Computed values

When MoGeO2 (space group R-3m) (uniaxial strain ∥ [11-20]: -3%, transverse dimensions constant) is calculated with WC (remark: doubtful), the density of electronic states g(E) within roughly 0.2 eV on either side of the Fermi level is 0.326 states/eV per atom. We ran HISS on PdCuZn2 (space group Fm-3m) (in the unit cell of PdCuAl2) and found that its density of electronic states g(E) within roughly 0.2 eV on either side of the Fermi level is 0.244 states/eV per atom and its average v_F is 14.20 10⁵ m/s. When Hf3Mn2In (space group Cmmm) is calculated with HISS (remark: doubtful: a missing or small moment may come from starting with too little spin, or none), the density of electronic states g(E) within roughly 0.2 eV on either side of the Fermi level is 0.487 states/eV per atom. We ran r²SCAN on Y2ScAl6 (space group P6/mmm) and found that its density of electronic states g(E) within roughly 0.2 eV on either side of the Fermi level is 0.347 states/eV per atom. We ran HSE on Pd2AgAu (space group P2/m) and found that its density of electronic states g(E) within roughly 0.2 eV on either side of the Fermi level is 0.331 states/eV per atom and its average v_F is 7.023 10⁵ m/s. We ran HSE on PdNiAuIn (space group Pmmm) (-2% biaxial strain in the (001) plane) and found that its density of electronic states g(E) within roughly 0.2 eV on either side of the Fermi level is 0.180 states/eV per atom, its elastic strain energy is 8.622 meV/atom and its half-trace of the in-plane stress tensor (compression negative) is -4.766 GPa. We ran OFR2 on YCoAl5 (space group P4/mmm) (+3% uniaxial strain along [100], other dimensions held) and found that its density of electronic states g(E) within roughly 0.2 eV on either side of the Fermi level is 0.280 states/eV per atom, its elastic strain energy is 8.823 meV/atom and its σ (uniaxial, tension positive) is 5.884 GPa. When V3Mo3Ni2 (space group R32) is calculated with r²SCAN, the density of electronic states g(E) within roughly 0.2 eV on either side of the Fermi level is 1.058 states/eV per atom, the near-E_F spin polarization is 12.26 % and the highest spin moment of any atom is 0.566 Bohr magnetons. When Heusler Co2MnGa (space group Fm-3m) (uniaxial strain ∥ [111]: +4.5%, transverse dimensions constant) is calculated with LAK, the density of electronic states g(E) within roughly 0.2 eV on either side of the Fermi level is 0.964 states/eV per atom, the average v_F is 2.797 10⁵ m/s, the near-E_F spin polarization is -56.38 % and the highest spin moment of any atom is 3.263 Bohr magnetons. As measured, unstrained Co2MnGa (L21, Fm-3m) has an ordered moment of 3 μB (for Mn). We ran BEEF-vdW on VPbO2 (space group R-3m) and found that its density of electronic states g(E) within roughly 0.2 eV on either side of the Fermi level is 1.021 states/eV per atom, its average v_F is 2.011 10⁵ m/s, its near-E_F spin polarization is 92.20 % and its highest spin moment of any atom is 1.747 Bohr magnetons. We ran r²SCAN+D3(BJ) on ZrPt2Se4Te2 (space group P3m1) and found that its density of electronic states g(E) within roughly 0.2 eV on either side of the Fermi level is 0.180 states/eV per atom. When CuAgPb2N2O2 (space group Pm) is calculated with GGA-PBEsol, the density of electronic states g(E) within roughly 0.2 eV on either side of the Fermi level is 0.199 states/eV per atom.